Computed values

At the transition-state theory on HSE06-D3(BJ)//r²SCAN+rVV10 level, the reaction N-H* + HfCl4 → N-HfCl3* + HCl on NH2/NH-terminated amorphous Si3N4 (4.3 NH2/nm², 4.3 NH/nm²) (cell footprint 1.16 nm², gas pressure set to 10 Pa) (remark: r2SCAN+rVV10 missed its lab check on sticking probabilities; its edge-sharing tetrahedra may be unusually reactive; one patch of a glass that a learned potential made; the slab has a lower form) shows a log10 of the net rate per site in s⁻¹ at 150 °C, ignoring competing reactions of 1.6, a log10 of the net rate per site in s⁻¹ at 250 °C, ignoring competing reactions of 3.9, a log10 of the net rate per site in s⁻¹ at 350 °C, ignoring competing reactions of 4.1 and a log10 of the net rate per site in s⁻¹ at 450 °C, ignoring competing reactions of 4.0. According to transition-state theory on optB88-vdW//r²SCAN+rVV10, the reaction O-[C4H12NSi]* + Hf(OtBu)4 → O-Hf(OtBu)3* + [C4H12NSi]OtBu (Hf(OtBu)4 = tetrakis(tert-butoxo)hafnium) at a full inhibitor layer of bis(dimethylamino)dimethylsilane (bound by SiMe2(NMe2)2 + H* → SiC4H12N* + C2H7N; 2.1 per nm²), less one molecule per cell, on a-SiO2 with a surface OH coverage of 4.1 per nm² (cell footprint 1.45 nm², gas pressure set to 10 Pa) (remark: not checked against measurements; crowded by its periodic images; from a constrained structure, not a true saddle; one patch of a glass that a learned potential made; the reference layer relaxed to a lower form; the slab has a lower form; with estimated vibrations) has a log10 of the net rate per site in s⁻¹ at 150 °C, ignoring competing reactions of -11.9, a log10 of the net rate per site in s⁻¹ at 250 °C, ignoring competing reactions of -10.3 and a log10 of the net rate per site in s⁻¹ at 350 °C, ignoring competing reactions of -9.5.